{"formula": "TiSi", "sg": "F4̄3m, no. 216", "case": "at 12 GPa", "experiment": "TiSi (Pnma) at ambient pressure: band gap = 0 eV (metallic, no gap)", "xc": "PBEsol", "calculated energy gap [eV]": 0.0}
{"formula": "In₃P₂As", "sg": "C222, no. 21", "xc": "PBE", "first-shell In bond distance (max.) [Å]": 2.657}
{"formula": "famatinite-type Cu₃AsSe₄", "xc": "LDA", "D(E) averaged from about 0.2 eV below to about 0.2 eV above EF [states/eV per atom]": 0.400}
{"formula": "MgZnSe₂", "sg": "P4/mmm, no. 123", "xc": "PBE", "average volume per atom [A^3/atom]": 20}
{"formula": "Mg₄SnGeSi₂O₁₂", "sg": "P1, no. 1", "case": "+1% biaxial strain in the (100) plane", "xc": "SevenNet-l3i5 (machine-learned potential)", "elastic strain energy [meV atom⁻¹]": 1.041, "mean in-plane stress σ∥ (positive = tensile) [GPa]": 1.337}
{"formula": "antiperovskite Y₃InC", "case": "-2.4% biaxial strain in the (110) plane", "xc": "PBEsol", "elastic strain energy [meV atom⁻¹]": 17.26, "mean in-plane stress σ∥ (positive = tensile) [GPa]": -4.905}
{"formula": "La₃Mn₃Al₂C₂", "sg": "P4̄m2, no. 115", "case": "at 12 GPa", "xc": "PBEsol", "magnetization M [μB per atom]": 0.6}
{"formula": "ZrSiC₂", "sg": "P6₃mc, no. 186", "xc": "HSE06@PBE", "calculated energy gap [eV]": 1.6}
{"formula": "HfZr2TiO8", "sg": "Cmm2", "case": "-4.5% biaxial strain in the (001) plane, other dimensions held", "xc": "r2SCAN", "remark": "doubtful", "CBM effective mass [m_0]": 1.32}
{"formula": "YMn₃CoB", "sg": "P6/mmm, no. 191", "xc": "PBE", "lattice constant a [Å]": 5.102, "lattice parameter c [Å]": 7.028}
{"formula": "KW₂O₄", "sg": "Fd3̄m, no. 227", "case": "at 3 GPa", "xc": "PBEsol", "D(E) averaged from about 0.4 eV below to about 0.4 eV above EF [states/eV per atom]": 1.084}
{"formula": "Ba₂LaNbO₆", "sg": "C2/m, no. 12", "case": "-1% biaxial strain in the (001) plane", "xc": "RPBE", "CBM effective mass [m_0]": 0.78}